Calculated properties

Q: What does DFT (r2SCAN) give for Mg<sub>6</sub>Bi<sub>2</sub>N (Fm-3m)?
A: The total DOS at the Fermi energy calculated with SOC is 0.30 per eV per atom.

Q: What does DFT (r2SCAN) give for BaSrSn4 (F-43m)?
A: The total DOS at the Fermi energy calculated with SOC is 0.07 per eV per atom.

Q: What does r2SCAN+rVV10 give for PdPtTe3 (R-3m)?
A: The total DOS at the Fermi energy calculated with SOC is 0.32 per eV per atom.

Task: estimate the r2SCAN+rVV10 result for NiBi<sub>3</sub> (Im-3).
Answer: total DOS at the Fermi energy calculated with SOC 0.64 per eV per atom

Q: What does DFT (r2SCAN) give for CrFeSb (F-43m)?
A: The total DOS at the Fermi energy calculated with SOC is 0.62 per eV per atom.

Q: What does DFT (r2SCAN) give for Ti2Ir3Ga2 (R-3m)?
A: The total DOS at the Fermi energy calculated with SOC is 0.27 per eV per atom.

Task: estimate the DFT (r2SCAN) result for Ta<sub>2</sub>CoAu (P4mm).
Answer: total DOS at the Fermi energy calculated with SOC 0.41 per eV per atom

Q: What does DFT (r2SCAN) give for FeNi<sub>2</sub>Pt<sub>6</sub> (Fmmm)?
A: The total DOS at the Fermi energy calculated with SOC is 0.61 per eV per atom and the atomization energy per atom with SOC is 5.16 eV per atom.

Task: estimate the DFT (r2SCAN) result for SrLa<sub>2</sub>Au<sub>3</sub> (P4/mmm).
Answer: total DOS at the Fermi energy calculated with SOC 0.71 per eV per atom

Task: estimate the DFT (r2SCAN) result for Sr<sub>2</sub>CaPt<sub>2</sub> (Immm).
Answer: total DOS at the Fermi energy calculated with SOC 0.38 per eV per atom

Task: estimate the DFT (r2SCAN) result for PaTi<sub>6</sub>Sn<sub>4</sub> (R-3m).
Answer: total DOS at the Fermi energy calculated with SOC 0.69 per eV per atom

Q: What does DFT (r2SCAN) give for V<sub>5</sub>B<sub>2</sub>Sb (I4/mcm)?
A: The total DOS at the Fermi energy calculated with SOC is 0.41 per eV per atom.

Q: What does r2SCAN+U give for Sr<sub>4</sub>AmTi<sub>5</sub>O<sub>15</sub> (C2/m)?
A: The total DOS at the Fermi energy calculated with SOC is 0.25 per eV per atom.

Q: What does DFT (r2SCAN) give for Ni<sub>4</sub>IrSn (C2/m)?
A: The total DOS at the Fermi energy calculated with SOC is 0.87 per eV per atom.

Task: estimate the DFT (r2SCAN) result for La<sub>3</sub>Ir<sub>2</sub>Ga<sub>3</sub> (Cmcm).
Answer: total DOS at the Fermi energy calculated with SOC 0.72 per eV per atom

Q: What does DFT (r2SCAN) give for CaPt2Al5 (Immm)?
A: The total DOS at the Fermi energy calculated with SOC is 0.29 per eV per atom and the atomization energy per atom with SOC is 4.65 eV per atom.